pristine NiSi(010) in the Pnma setting with b as the smallest lattice parameter, surface Ni atom (bonded to H and 3 Si, and to Si of the adsorbate; 0.2 Å above the adsorbate-free surface's top heavy atom) beside intact adsorbed SiH2, coverage 0.89 per nm²
functional: r²SCAN+rVV10
remark: the thin slab distorts; the surface is metastable, as it has a lower form; at best metastable, as a reacted form is lower; a bond of the surface opens
bond length Ni-H: 1.63 Å
shortest bond length Ni-Si: 2.21 Å
longest bond length Ni-Si: 2.33 Å
bond length Ni-Si (to the adsorbate): 2.27 Å

near-interface Si dangling bond with two Si and one Ge back-bonds at SiO₂ on Si-strained Si₀.₅Ge₀.₅(001), 0.8 Å into the Si0.5Ge0.5 from interface 2, total charge 0, reaction: Si-H + NH3 → Si-NH2 + H2
functional: r²SCAN
remark: one path at one site in one model; may include a change elsewhere in the stack; only H's modes are counted; not checked against measurements
zero-point correction to the forward barrier (with hydrogen): -0.204 eV
zero-point correction to the forward barrier (with deuterium): -0.144 eV
zero-point correction to the reverse barrier (with hydrogen): -0.063 eV
zero-point correction to the reverse barrier (with deuterium): -0.044 eV
zero-point correction to the reaction energy (with hydrogen): -0.141 eV
zero-point correction to the reaction energy (with deuterium): -0.100 eV

monoclinic HfO₂ (space group P2₁/c), Ta(Hf)–Mg(Hf) complex, charge -1, atom: Mg with 7 O at 2.04 to 2.47 Å, part of the defect
functional: r²SCAN
Bader charge of Mg (ground state): 1.71 e

cluster-model (Si10, H-capped, (100)-like) edge SiHF-Si bond under oxidation by peracetic acid (PAA) with HF in aqueous solution, 3 further explicit waters, etchant at 1 mol/L, its parts already together, multistep oxidation
functional: ωB97M-V/SMD//B3LYP-D4
remark: this method missed its lab check
Gibbs energy barrier at 25 °C (largest rise from the reactants or any minimum reached first): 71.7 kJ/mol
log10 of the Eyring rate per bond in s⁻¹ (25 °C, 1 mol/L of preassociated etchant): 0.2

AlSb (space group F-43m), interstitial Zn at the core of the 30° Shockley partial dislocation with Sb core atoms, Burgers vector 1/6⟨112⟩, line along ⟨110⟩, glide plane (111), core structure: glide set, with its core atoms paired along the line, one defect per 17.5 Å of line
functional: HSE06 on r²SCAN geometries
remark: the same calculation in r2SCAN missed its lab check in Si
binding energy to the dislocation (positive if they attract, charge 0): 1.44 eV

alpha-TeO₂ (space group P4₁2₁2), Ag(Te) center
functional: DD-RSH-CAM
highest stable charge: 1 e
lowest stable charge: -3 e

PdFe (space group P4/mmm), decohesion between adjacent (001) planes, L10 structure, cut between atomic planes 1.86 Å apart, with Fe outermost on one side and Pd on the other
functional: GGA-PBEsol
traction (at a rigid opening of 0.15 Å): 15.4 GPa
traction (at a rigid opening of 0.3 Å): 24.6 GPa
traction (at a rigid opening of 0.45 Å): 29.2 GPa
traction (at a rigid opening of 0.6 Å): 30.6 GPa
traction (at a rigid opening of 0.8 Å): 29.2 GPa
traction (at a rigid opening of 1.05 Å): 24.8 GPa

amorphous indium zinc oxide with an atomic In:Zn ratio of 1:2, Zn atom (bonded to 4 O; 2.62 Å from the defect) at interstitial H (charge -1; as H on metal; nearest metals Zn at 1.6 Å, In at 1.9 Å, Zn at 2.1 Å, Zn at 2.6 Å and Zn at 3.2 Å)
functional: r²SCAN
remark: not checked against measurements; a learned potential made the glass; usually not the lowest form at this charge; without the cell's charged background, about 0.2 eV higher per unit of positive charge; with the core hole its sign may differ
initial-state Zn 1s binding-energy shift (relative to its element's mean in the defect-free film): -0.06 eV
initial-state Zn 1s binding-energy shift (relative to the same atom without the defect): -0.08 eV

periclase (MgO), Re(Mg) center, in its lowest form at each charge
functional: r²SCAN
remark: not checked against measurements
relaxation volume (charge +1, Fermi level at the valence band top): 3.9 Å³
relaxation volume (charge +1, Fermi level at the conduction band bottom): 13.7 Å³

α-Ga₂O₃, Zn(Ga) center, charge +1, 2 unpaired electrons, no free-carrier scattering, 1e20 defects/cm³
functional: PBEsol (partly with r²SCAN force constants) + T-matrix and Boltzmann transport
remark: the same calculation in r2SCAN missed its lab check on dopants that give free carriers; the defect's scattering is probably a little low; leaves out scattering by the defect's spin or reorientation; the change in the bonds probably reaches beyond the atoms calculated; sensitive to a small gap between the defect's levels
lattice thermal conductivity at 300 K (perpendicular to c): 14.0 W/(m K)
lattice thermal conductivity at 300 K (along c): 14.3 W/(m K)

non-crystalline In₂O₃, O atom (neighbours In at 2.11 Å (which has 5 O), In at 2.18 Å (5 O), In at 2.27 Å (6 O), In at 2.27 Å (6 O); 2.71 Å from the defect) at an O vacancy (charge 0; the missing O was bonded to 4 In; nearest metals In at 2.0 Å, In at 2.1 Å, In at 2.3 Å, In at 2.8 Å and In at 3.4 Å)
functional: LAK ΔSCF on r²SCAN geometries
remark: not checked against measurements; a learned potential made the glass; the structure isn't a minimum in HSE06; it may ionize in a larger cell
core-level O 1s binding-energy shift (relative to its element's mean in the defect-free film): 0.27 eV

one Ta atom adsorbed on 4% biaxially tensile-strained free-standing pristine monolayer h-BN, where it lands, in a periodic sheet of 72 atoms
functional: HSE06+rVV10 on r²SCAN+rVV10 geometries
highest filled level relative to the vacuum (on the atom's side): -4.40 eV
lowest empty level relative to the vacuum (on the atom's side): -2.46 eV